A slab cut parallel to the (110) plane of Co$_{4}$Cu (≈12-Å-thick layer, film plane {210} in the underlying cubic frame, outermost Co exchanged for Ni) was studied in DFT (r2SCAN), where its D(E) averaged from about 0.2 eV below to about 0.2 eV above E$_{F}$ equals 0.786 states/eV per atom, its spin polarisation near the Fermi level equals -67.81 % and its largest on-site spin moment equals 2.031 Bohr magnetons.
Within PBE0, a neutral O monovacancy in BaH$_{4}$O$_{2}$Br$_{2}$ [#15] (simulation box of 36 atoms) is found to have a calculated widest gap in the density of states around E$_{F}$ of 6.433 eV and a calculated E$_{LUMO}$ − E$_{HOMO}$ of 6.433 eV.
The (010) surface of Ir$_{2}$MnTe$_{6}$ [#12] (5.9 Å thick film) was studied in hybrid DFT (HSE06) (remark: doubtful: it includes the strain energy of another functional's geometry), where its surface energy equals 0.77 J/m².
Cu$_{4}$MnSi$_{2}$S$_{7}$ [#1] was studied in WC, where its calculated widest gap in the density of states around E$_{F}$ equals 0.805 eV and its calculated E$_{LUMO}$ − E$_{HOMO}$ equals 0.805 eV.
CuAlSeTe [#9] was studied in DFT (PBEsol), where its m$_{h}$* (harmonic average over directions) equals 0.259 m₀, its Hill shear modulus equals 27.47 GPa, its polycrystalline Young's modulus (Hill) equals 72.21 GPa, its Voigt-Reuss-Hill Poisson ratio ν$_{VRH}$ equals 0.314 and its longitudinal wave velocity of the polycrystalline aggregate equals 4.435 km/s.
The (110) surface of MoPt$_{5}$Cu$_{4}$ [#123] (3.9 Å thick film) was studied in DFT (PBEsol), where its D(E) averaged from about 0.2 eV below to about 0.2 eV above E$_{F}$ equals 1.102 states/eV per atom.
Within hybrid DFT (HSE06), N substituting for O in a sheet of CdSn2O2Br2 (10% N) is found to have a VBM depth below vacuum of 6.26 eV.
Within rev-vdW-DF2, the (110) surface of MgHf$_{2}$Zr [#99] (10.9 Å thick film) is found to have a D(E) averaged from about 0.2 eV below to about 0.2 eV above E$_{F}$ of 1.198 states/eV per atom.